First-principles data

According to transition-state theory on ωB97M-V//r2SCAN+rVV10, the reaction C5H10F3OSi* + H* → C5H11F3OSi at a full inhibitor layer of (dimethylamino)dimethyl(3,3,3-trifluoropropyl)silane (bound by SiMe2(C2H4CF3)(NMe2) + H* → SiC5H10F3* + C2H7N; 1.7 per nm²) on OH-terminated amorphous HfO₂ (6.7 OH nm⁻²) (in-plane cell area 1.19 nm²) (remark: r2SCAN+rVV10 missed its lab check on layers' densities and losses; one patch of a glass that a learned potential made) has a log10 of the net rate per site in s⁻¹ at 150 °C, for this reaction in the absence of competing ones of -10.1, a log10 of the net rate per site in s⁻¹ at 250 °C, for this reaction in the absence of competing ones of -4.4, a log10 of the net rate per site in s⁻¹ at 350 °C, for this reaction in the absence of competing ones of -0.6 and a log10 of the net rate per site in s⁻¹ at 450 °C, for this reaction in the absence of competing ones of 2.1.

According to r2SCAN+rVV10, the reaction C4H7O2* + H2O → nPrCOOH + OH* at a full inhibitor layer of butanoic acid (bound by nPrCOOH + OH* → C4H7O2* + H2O; 3.4 per nm²) on amorphous SiO2 with 4.1 OH per nm² (1.45 nm² cell) (remark: one patch of a glass that a learned potential made; the slab has a lower form) has an interatomic distance across the newly formed O–Si bond in the relaxed product of 1.62 angstrom.

According to rev-vdW-DF2//r2SCAN+rVV10, the reaction [C6H6N]* + GaMe3 → Me* + [C6H6N]GaMe2 (GaMe3 = trimethylgallium) at a full inhibitor layer of aniline (bound by aniline → C6H6N* + ½ H2; 4.5 per nm²) on bare TiN(100) surface (in-plane cell area 1.78 nm²) (remark: not checked against measurements) has a reaction energy with the products still adsorbed, referenced to the separated reactants of 1.66 eV and an overall reaction energy, separated reactants to separated products of 1.36 eV.

According to r2SCAN+rVV10, the reaction Ru(chd)(CO)3 → Ru(chd)(CO)2* + CO* (Ru(chd)(CO)3 = tricarbonyl(1,3-cyclohexadiene)ruthenium) at a full inhibitor layer of aniline (bound by aniline → C6H6N* + ½ H2; 5.4 per nm²), less one molecule per cell, on clean copper (111) surface (in-plane cell area 1.48 nm²) (remark: not checked against measurements; from a constrained structure, not a true saddle) has an apparent activation energy relative to the separated reactants of 2.64 eV, a ΔE‡ (from the adsorbed state) of 3.15 eV and a ΔE‡ shift of the TS level by the inhibitor (inhibited − uninhibited, best site on each) of 3.69 eV.